Simulation summary

Formula  Space group  Case  Functional  Result
Mo4S5Se3  Pm, monoclinic  biaxial ε∥ = -0.8%, (001) plane  PBE+D3(BJ)  maximum distance from S to its first-shell neighbors 2.402 Å; relative change in the (001) interplanar spacing 0.306 %
AgCuAs2S2  Pmn21, orthorhombic  -  GGA-PBE  maximum distance from S to its first-shell neighbors 2.542 Å
Mo2VReS8  Pmm2, orthorhombic  -  PBE+D3(BJ)  maximum distance from S to its first-shell neighbors 2.413 Å
Sn5SSe2Te2  Imm2  +3% biaxial strain in the (100) plane  GGA-PBEsol  maximum distance from S to its first-shell neighbors 3.153 Å; relative change in the (100) interplanar spacing -1.804 %
La4TeS3O4  Cm  -1% biaxial strain in the (100) plane  GGA-PBE  maximum distance from S to its first-shell neighbors 2.430 Å; relative change in the (100) interplanar spacing 0.820 %
WMo3S8  Imm2, orthorhombic  biaxial ε∥ = +0.5%, (010) plane  PBE+D3(BJ)  maximum distance from S to its first-shell neighbors 2.410 Å; relative change in the (010) interplanar spacing -0.164 %
W2Mo2S7Se  Pm, monoclinic  biaxial ε∥ = -1.6%, (001) plane  r2SCAN+D3(BJ)  maximum distance from S to its first-shell neighbors 2.401 Å; relative change in the (001) interplanar spacing 0.627 %
Sn2Ge2SSe3  Pm  +0.8% biaxial strain in the (001) plane  rev-vdW-DF2  maximum distance from S to its first-shell neighbors 2.538 Å; relative change in the (001) interplanar spacing -0.438 %
LiFeS2O8  C2/m, monoclinic  biaxial ε∥ = -0.75%, (100) plane  GGA-PBEsol  maximum distance from S to its first-shell neighbors 1.507 Å; relative change in the (100) interplanar spacing 0.256 %
PbSnSSe  Pmm2  -  GGA-PBEsol  maximum distance from S to its first-shell neighbors 3.253 Å
orthorhombic PdS2  Pbca  -  rev-vdW-DF2  maximum distance from S to its first-shell neighbors 2.350 Å
MoReS4  Cm, monoclinic  under uniaxial strain of +1.2% in the [010] direction  PBE+D3(BJ)  maximum distance from S to its first-shell neighbors 2.438 Å; mean transverse normal strain -0.356 %
Sn4S3Se  Cmmm, orthorhombic  biaxial ε∥ = +1.5%, (001) plane  GGA-PBEsol  maximum distance from S to its first-shell neighbors 2.941 Å; relative change in the (001) interplanar spacing -1.136 %
Ge2SSe  Pmn21, orthorhombic  biaxial ε∥ = +1.6%, (010) plane  rev-vdW-DF2  maximum distance from S to its first-shell neighbors 2.509 Å; relative change in the (010) interplanar spacing -0.716 %
WMo2VS8  Pmm2, orthorhombic  biaxial ε∥ = -0.75%, (100) plane  PBE+D3(BJ)  maximum distance from S to its first-shell neighbors 2.404 Å; relative change in the (100) interplanar spacing 0.211 %
MgZn3S4  Pm, monoclinic  under uniaxial strain of +1.2% in the [010] direction  GGA-PBEsol  maximum distance from S to its first-shell neighbors 2.443 Å; mean transverse normal strain -0.367 %